Calculated properties

compound	case	method	remark	result
H at an interstitial site in amorphous In-Ga-Zn oxide (In:Ga:Zn = 3:1:1 at. ratio)	168-atom sample no. 2, Fermi level at the conduction band minimum, against ½H2	HISS	a learned potential made the glass; the activation energy is too high, to judge by measurements	formation plus migration energy for long-range diffusion, from the lowest-energy site, charge state +1 0.33 eV
interstitial H in non-crystalline In-Zn oxide of metal ratio In:Zn = 1:3	153-atom sample no. 4, Fermi level at the conduction band minimum, against ½H2	HISS	a learned potential made the glass; the activation energy is too high, to judge by measurements	formation plus migration energy for long-range diffusion, from the lowest-energy site, charge state +1 0.47 eV
interstitial H in non-crystalline In-Hf oxide of metal ratio In:Hf = 5:1	155-atom sample no. 5, Fermi level at the conduction band minimum, against ½H2	DFT-HSE06	a learned potential made the glass; the activation energy is too high, to judge by measurements on In-Ga-Zn oxides	formation plus migration energy for long-range diffusion, from the lowest-energy site, charge state +1 0.19 eV
interstitial H in amorphous In-Ga-Zn oxide (In:Ga:Zn = 1:4:1)	174-atom sample no. 8, Fermi level at the conduction band minimum, against ½H2	DFT-HSE06	a learned potential made the glass; the activation energy is too high, to judge by measurements	formation plus migration energy for long-range diffusion, from the lowest-energy site, charge state +1 0.79 eV
interstitial H in non-crystalline In-W oxide of metal ratio In:W = 14:1	156-atom sample no. 5, Fermi level at the conduction band minimum, against ½H2	HSE06 (relaxed in HSE06)	a learned potential made the glass; the activation energy is too high, to judge by measurements on In-Ga-Zn oxides	formation plus migration energy for long-range diffusion, from the lowest-energy site, charge state +1 -0.11 eV
H at an interstitial site in amorphous In-Ga-Zn oxide (In:Ga:Zn = 1:3:2 at. ratio)	168-atom sample no. 3, Fermi level at the conduction band minimum, against ½H2	DD-PBE0	a learned potential made the glass; the activation energy is too high, to judge by measurements	formation plus migration energy for long-range diffusion, from the lowest-energy site, charge state +1 1.07 eV
H at an interstitial site in amorphous In-Sn-Zn oxide (In:Sn:Zn = 1:1:1 at. ratio)	150-atom sample no. 4, Fermi level at the conduction band minimum, against ½H2	DD-PBE0	a learned potential made the glass; the activation energy is too high, to judge by measurements on In-Ga-Zn oxides	formation plus migration energy for long-range diffusion, from the lowest-energy site, charge state +1 0.14 eV
H_i in amorphous InGaZnO₄ with a low mass density of 4.75 g/cm³	168-atom sample no. 3, Fermi level at the conduction band minimum, against ½H2	DFT-r2SCAN	a learned potential made the glass; the activation energy is too high, to judge by measurements	formation plus migration energy for long-range diffusion, from the lowest-energy site, charge state +1 0.36 eV
interstitial H in non-crystalline In-Ga oxide of metal ratio In:Ga = 1:1	180-atom sample no. 2, Fermi level at the conduction band minimum, against ½H2	DFT-HSE06	a learned potential made the glass; the activation energy is too high, to judge by measurements	formation plus migration energy for long-range diffusion, from the lowest-energy site, charge state +1 0.22 eV
interstitial H in amorphous In-Zn oxide (In:Zn = 1:1)	162-atom sample no. 7, Fermi level at the conduction band minimum, against ½H2	DD-PBE0	a learned potential made the glass; the activation energy is too high, to judge by measurements	formation plus migration energy for long-range diffusion, from the lowest-energy site, charge state +1 0.02 eV
H at an interstitial site in amorphous In-Ga-Mg oxide (In:Ga:Mg = 1:1:1 at. ratio)	154-atom sample no. 5, Fermi level at the conduction band minimum, against ½H2	HSE06 (relaxed in HSE06)	a learned potential made the glass; the activation energy is too high, to judge by measurements on In-Ga-Zn oxides	formation plus migration energy for long-range diffusion, from the lowest-energy site, charge state +1 0.83 eV
H at an interstitial site in amorphous In-Si-Zn oxide (In:Si:Zn = 3:1:2 at. ratio)	145-atom sample no. 2, Fermi level at the conduction band minimum, against ½H2	HSE06 (relaxed in HSE06)	a learned potential made the glass; the activation energy is too high, to judge by measurements on In-Ga-Zn oxides	formation plus migration energy for long-range diffusion, from the lowest-energy site, charge state +1 0.43 eV
interstitial H in amorphous In-Ge oxide (In:Ge = 5:1)	155-atom sample no. 3, Fermi level at the conduction band minimum, against ½H2	HSE06 (relaxed in HSE06)	a learned potential made the glass; the activation energy is too high, to judge by measurements on In-Ga-Zn oxides	formation plus migration energy for long-range diffusion, from the lowest-energy site, charge state +1 0.07 eV
vacant O site in amorphous In–Ga oxide (In:Ga = 3:1)	180-atom sample no. 6, Fermi level at the conduction band minimum, against ½O2	DFT-HSE06	a learned potential made the glass; not checked against measurements; corrected for the glass's own relaxation	formation plus migration energy for long-range diffusion, from the lowest-energy site, charge state +2 2.68 eV
H at an interstitial site in amorphous In-Ga-Sn oxide (In:Ga:Sn = 4:1:1 at. ratio)	155-atom sample no. 6, Fermi level at the conduction band minimum, against ½H2	HSE06 (relaxed in HSE06)	a learned potential made the glass; the activation energy is too high, to judge by measurements on In-Ga-Zn oxides	formation plus migration energy for long-range diffusion, from the lowest-energy site, charge state +1 -0.11 eV
interstitial H in non-crystalline In-Si oxide of metal ratio In:Si = 5:1	mean over samples, Fermi level at the conduction band minimum, against ½H2	DFT-HSE06	a learned potential made the glass; the activation energy is too high, to judge by measurements on In-Ga-Zn oxides	formation plus migration energy for long-range diffusion, from the lowest-energy site, charge state +1 0.04 eV
interstitial H in amorphous In-Ga-Zn oxide (In:Ga:Zn = 1:1:4)	156-atom sample no. 2, Fermi level at the conduction band minimum, against ½H2	DFT-r2SCAN	a learned potential made the glass; the activation energy is too high, to judge by measurements	formation plus migration energy for long-range diffusion, from the lowest-energy site, charge state +1 -0.18 eV